Computed values

Task: estimate the DFT-HSE06 result for Mg on Zr's site next to Ta on Zr's site in monoclinic ZrO2 (P21/c) (charge -2, spin 1/2, about C1 symmetry, nucleus: O with 1 Zr at 1.98 Å, 1 Ta at 2.00 Å and 1 Mg at 2.16 Å, 2.0 Å from the atom with the most spin).
Answer: p contribution to the site's PAW-sphere spin magnetisation -0.004 electrons